DFT results

We ran rev-vdW-DF2//r2SCAN+rVV10 on the reaction CH3* + H* → CH4(g) (recombinative desorption) at an atom of a step's edge and the lower terrace's nearest (C-CH3 and Si-H) on 4H-SiC(0001) with bilayer-height steps and H termination away from the reaction site (surface cell area 2.62 nm²) (remark: r2SCAN+rVV10 missed its lab check on barriers; a state with two lone dangling bonds may have a lower, spin-polarized form) and found that its activation barrier is 3.35 eV and its reverse barrier (from the adsorbed products) is 1.01 eV.

When the reaction O-H* + PH3 → O-PH2* + H2 on amorphous Si2N2O surface model with NH2, OH and NH groups at respective areal densities of 1.7, 3.4 and 3.4 nm⁻² (1.18 nm² supercell, gas pressure 10 Pa) is calculated with transition-state theory on optB88-vdW//r2SCAN+rVV10 (remark: r2SCAN+rVV10 missed its lab check on sticking probabilities; its edge-sharing tetrahedra may be unusually reactive; one patch of a glass that a learned potential made; the slab has a lower form; with estimated vibrations), the log10 of the rate constant of the reaction from the adsorbed state in s⁻¹ (250 °C) is -13.6.

When LaPd2Al3 (space group No. 191) (cell and coordinates from the r²SCAN meta-GGA) is calculated with r2SCAN+SOC, the mean Fermi velocity is 7.41 ×10⁵ m/s.

When interstitial H in a stack of monoclinic HfO2(010) between TiN(001) electrodes with 7.5 extra O per nm² (d = 2.1 Å from the electrode's outermost plane, interface 1, 9.4×10¹³ cm^-2) is calculated with DFT-PBEsol (remark: one site in one model), the number of Bader electrons that the electrode gains from the defect is 0.40 and the Bader charge of the H atom is 0.63 e.

We ran HSE06 + one-dimensional multiphonon theory on an O monovacancy in wurtzite ZnO (space group No. 186) (net magnetization 0 μB (q = +2), 1 μB (q = +1)) (remark: one charge is never the lowest (negative U); from an extrapolated curve; near or past the s-wave limit, so it only shows fast capture; such values missed their lab check badly, and real capture can be far faster) and found that its direct multiphonon capture cross-section at 300 K (electron capture at charge +2) is 2.3e-12 cm², its direct multiphonon capture cross-section at 150 K (electron capture at charge +2) is 2.3e-12 cm², its direct multiphonon capture cross-section at 450 K (electron capture at charge +2) is 2e-12 cm², its direct multiphonon capture coefficient at 300 K (electron capture at charge +2) is 5.4e-05 cm³/s and its activation energy of the capture cross-section near 300 K (electron capture at charge +2) is -0.01 eV.

We ran r2SCAN+rVV10 on SiMe3(NMe2) adsorbed on fluorinated monoclinic HfO2(001), with 7.6 bridging F per nm² (undissociated, 0.95 molecules/nm²) (remark: one of several forms of this termination; the surface is metastable, as it has a lower form) and found that its deformation energy of the surface is 0.42 eV, its deformation energy of the adsorbate is 0.36 eV, its interaction energy of the deformed adsorbate and surface is -2.09 eV and its nonlocal dispersion term of the adsorption energy is -0.57 eV.

We ran HSE06 ΔSCF on r2SCAN geometries on an O atom (of a hydroxyl; neighbours Zn at 2.12 Å (which has 4 O), In at 2.25 Å (5 O), In at 2.40 Å (6 O); H at 0.970 Å; 0.97 Å from the defect) at interstitial H (charge +1; as a hydroxyl; nearest metals In at 2.8 Å, Zn at 2.9 Å, In at 3.0 Å, Zn at 3.0 Å and In at 3.1 Å) in amorphous InGaZnO4 of low density (5.24 g/cm³) (remark: a learned potential made the glass; includes a lasting rearrangement of the glass; without the cell's charged background, about 0.2 eV higher per unit of positive charge) and found that its core-level O 1s binding-energy shift (relative to its element's mean in the defect-free film) is 0.65 eV.

We ran DFT-HSE06 on a stack of HfO2 on Ga-terminated GaAs(001) (interface 1, the upper cation-terminated (001) face of GaAs against HfO2) (remark: one small model of the interface; this method missed its lab check) and found that its valence band offset (VBM of GaAs less that of amorphous HfO2) is 2.18 eV and its conduction band offset (CBM of amorphous HfO2 less that of GaAs) is 2.12 eV.

When gaseous WBr5⁺ (cation of: tungsten pentabromide) is calculated with ωB97M-V//ωB97X-D3(BJ), the ground-state spin multiplicity is 1.

We ran rev-vdW-DF2//r2SCAN+rVV10 on the reaction [C3H7O]* + HfCl4 → Cl* + [C3H7O]HfCl3 at a full inhibitor layer of isopropanol (bound by iPrOH → C3H7O* + ½ H2; 4.0 per nm²) on clean W(110) surface (1.48 nm² surface unit cell) (remark: not checked against measurements; the separated products may be too high) and found that its reaction energy (from the separated reactants to the separated products) is -0.31 eV.

We ran DFT-r2SCAN on H in an interstitial position in WN (space group No. 221) (P_H2 = 1 bar, solid solution only, compounds not considered) (remark: not checked against measurements) and found that its log10 of the solubility in H atoms per host atom (100 °C) is -5.2, its log10 of the solubility in H atoms per host atom (400 °C) is -4.7 and its log10 of the solubility in H atoms per host atom (800 °C) is -4.4.

We ran DFT-r2SCAN on a Zn atom (bonded to 4 O at 1.87 to 2.12 Å) in amorphous In-Ga-Zn-O (In:Ga:Zn = 2:1:2) (sample 2, generated by quenching, no defect introduced) (remark: such values missed their lab check; a learned potential made the glass; the sign means little, as η is near 1) and found that its quadrupole coupling C_Q of ⁶⁷Zn is -33.3 MHz and its field-gradient asymmetry η is 0.99.

When rutile TiO2 with 2 La_Ti and 1 V_O per 8-f.u. cell (lowest-energy configuration found, (001) film under -2% biaxial strain, space group P1, ideal rutile axes with a ≤ b) is calculated with DFT (LDA) (remark: the same calculation in PBEsol on the r2SCAN+rVV10 structure missed its lab check; the rutile cell is partly reconstructed), the optical permittivity along a is 5.04, the optical permittivity along b is 5.14 and the optical permittivity along c is 5.49.

We ran PBEsol on rescaled r2SCAN geometries on a free-standing 0.55 nm diameter [110] nanowire of Ag (space group Fm-3m) (4 atoms per repeat) (remark: not checked against measurements) and found that its excess energy over the bulk crystal (0 K) is 0.887 eV/atom and its excess energy per nominal surface area (0 K) is 1.16 J/m².

When chlorine substituted for one aluminum atom 2.7 Å beneath the aluminum-terminated (110) surface of gamma TiAl (Miller indices refer to the four-atom cell, Cl relaxes away from the lattice site) is calculated with rev-vdW-DF2, the height of Cl above the clean surface's top atoms is -2.71 Å, the displacement of Cl from the lattice site is 0.81 Å, the distance from Cl to the nearest Ti is 2.44 Å, the distance from Cl to the nearest Al is 2.88 Å, the Bader charge of Cl is -0.99 e and the largest displacement of a host atom is 0.14 Å.

When Pb-doped polar orthorhombic Hf0.5Zr0.5O2 (Pca2₁) with Pb on 9.38% of cation sites and charge-compensating vacancies on 4.69% of O sites (fully relaxed, single Zr15Hf14Pb3O61 SQS) is calculated with DFT-r2SCAN, the mean static permittivity (at fixed strain) is 26.8, the static permittivity along the long axis a (at fixed strain) is 22.9, the static permittivity along b (at fixed strain) is 25.8 and the static permittivity along the polar axis c (at fixed strain) is 31.8.